With PBEsol on HSE06 geometries, we obtain for La on Hf's site next to W on Hf's site in monoclinic HfO2 (space group P21/c) (charge 0, spin 1/2, about C1 symmetry, nucleus: W with 7 O at 1.92 to 2.23 Å, part of the defect and with the most spin) (remark: transition-metal guests' couplings missed their lab check; the orbital term is left out, and may be large; the isotropic part lacks core polarization) an anisotropic ¹⁸³W hyperfine coupling constant b (A∥ = a + 2b) of 31.8 MHz. With hybrid DFT (HSE06), we obtain for a W_Hf-Oᵢ pair in HZO (space group Pc) (polar orthorhombic phase, Hf and Zr in alternate (001) planes, charge +1, spin 1/2, about C1 symmetry, nucleus: W with 7 O at 1.91 to 2.10 Å, part of the defect, 1.95 Å from the atom with the most spin) (remark: transition-metal guests' couplings missed their lab check; this charge is never the stable one; the isotropic part lacks core polarization; in a test radical the isotropic part was over 25% off the all-electron value) an anisotropic ¹⁸³W hyperfine coupling constant b (A∥ = a + 2b) of 1.06 MHz.